Computed values

the gas-phase dissociation SiHI → SiI + H by r2SCAN-D4//ωB97X-D3(BJ) (remark: not checked against measurements) -> energy required to break the bond at T = 0 K 2.91 eV
reaction OsO2Cl(g) → OsOCl(g) + O(g) by PBE0-D3(BJ)//ωB97X-D3(BJ) (remark: not checked against measurements; includes a large, rough spin-orbit shift) -> energy required to break the bond at T = 0 K 5.90 eV
gas-phase dissociation PMe2(OtBu) → PMe2 + OtBu by B2GP-PLYP-D3(BJ)//ωB97X-D3(BJ) (remark: not checked against measurements) -> energy required to break the bond at T = 0 K 3.66 eV
bond scission in a free Sc(SH)3 molecule to form Sc(SH)2 and SH by r2SCAN-D4//ωB97X-D3(BJ) (remark: not checked against measurements) -> energy required to break the bond at T = 0 K 3.99 eV
gas-phase dissociation Mo(MeCp)(CO) → Mo(CO) + MeCp by ωB97M-V//ωB97X-D3(BJ) (remark: not checked against measurements; a ground state's spin is unsure) -> energy required to break the bond at T = 0 K 4.09 eV
reaction CH2FO(g) → HCHO(g) + F(g), parent molecule: fluoromethoxy radical by B2GP-PLYP-D3(BJ)//ωB97X-D3(BJ) (remark: not checked against measurements) -> energy required to break the bond at T = 0 K 1.76 eV
gas-phase dissociation BH3(OMe2) → BH2(OMe2) + H by CCSD(T)//ωB97X-D3(BJ) (remark: not checked against measurements) -> energy required to break the bond at T = 0 K 4.35 eV
gas-phase dissociation SiMe(OSiH3) → SiMe + SiH3O by CCSD(T)//ωB97X-D3(BJ) (remark: not checked against measurements) -> energy required to break the bond at T = 0 K 5.45 eV
the gas-phase dissociation Si2H3 → SiH2 + SiH, parent molecule: disilenyl radical by PBE0-D3(BJ)//ωB97X-D3(BJ) (remark: not checked against measurements) -> energy required to break the bond at T = 0 K 2.68 eV
the gas-phase dissociation Fe(CO)3(NH3) → Fe(CO)2(NH3) + CO by PBE0-D3(BJ)//ωB97X-D3(BJ) (remark: not checked against measurements) -> energy required to break the bond at T = 0 K 1.57 eV
the gas-phase dissociation NEt3 → CH3CH2N(CH2CH2)CH2CH3 + H, parent molecule: triethylamine by r2SCAN-D4//ωB97X-D3(BJ) (remark: not checked against measurements) -> energy required to break the bond at T = 0 K 4.04 eV
the gas-phase dissociation Si(SH)3 → Si(SH)2 + SH by B2GP-PLYP-D3(BJ)//ωB97X-D3(BJ) (remark: not checked against measurements) -> energy required to break the bond at T = 0 K 1.94 eV
the gas-phase dissociation WCl5(OMe2) → WCl4(OMe2) + Cl by B2GP-PLYP-D3(BJ)//ωB97X-D3(BJ) (remark: not checked against measurements) -> energy required to break the bond at T = 0 K 2.87 eV
gas-phase dissociation (CF3)2C=CH2 → CF3CCH2 + CF3, parent molecule: hexafluoroisobutene by ωB97M-V//ωB97X-D3(BJ) (remark: not checked against measurements) -> energy required to break the bond at T = 0 K 4.61 eV
gas-phase dissociation SiF(NMe2) → Si(NMe2) + F by B2GP-PLYP-D3(BJ)//ωB97X-D3(BJ) (remark: not checked against measurements) -> energy required to break the bond at T = 0 K 6.27 eV
the gas-phase dissociation SiF4(NH3) → SiF3(NH3) + F by CCSD(T)//ωB97X-D3(BJ) (remark: not checked against measurements) -> energy required to break the bond at T = 0 K 6.95 eV
the gas-phase dissociation SiH3(CH2SiMe3) → SiH2(CH2SiMe3) + H by PBE0-D3(BJ)//ωB97X-D3(BJ) (remark: not checked against measurements) -> energy required to break the bond at T = 0 K 3.68 eV
gas-phase dissociation MgCp(NCO) → MgCp + NCO by r2SCAN-D4//ωB97X-D3(BJ) (remark: not checked against measurements) -> energy required to break the bond at T = 0 K 4.70 eV
reaction MoH(CO)2(g) → Mo(CO)2(g) + H(g) by B2GP-PLYP-D3(BJ)//ωB97X-D3(BJ) (remark: not checked against measurements; a ground state's spin is unsure) -> energy required to break the bond at T = 0 K 2.72 eV
the gas-phase dissociation ZrF4(thf) → ZrF3(thf) + F, thf: tetrahydrofuran by r2SCAN-D4//ωB97X-D3(BJ) (remark: not checked against measurements) -> energy required to break the bond at T = 0 K 6.75 eV
reaction GaFCl(g) → GaCl(g) + F(g) by B2GP-PLYP-D3(BJ)//ωB97X-D3(BJ) (remark: not checked against measurements) -> energy required to break the bond at T = 0 K 3.09 eV
reaction CFCl2Br(g) → CCl2Br(g) + F(g) by CCSD(T)//ωB97X-D3(BJ) (remark: not checked against measurements) -> energy required to break the bond at T = 0 K 4.47 eV
reaction C2H4(g) → C2H3(g) + H(g), parent molecule: ethylene by PBE0-D3(BJ)//ωB97X-D3(BJ) (remark: not checked against measurements) -> energy required to break the bond at T = 0 K 4.55 eV
reaction MoSCl(g) → MoCl(g) + S(g) by CCSD(T)//ωB97X-D3(BJ) (remark: not checked against measurements; some of this molecule's thresholds have a large triples correction) -> energy required to break the bond at T = 0 K 4.50 eV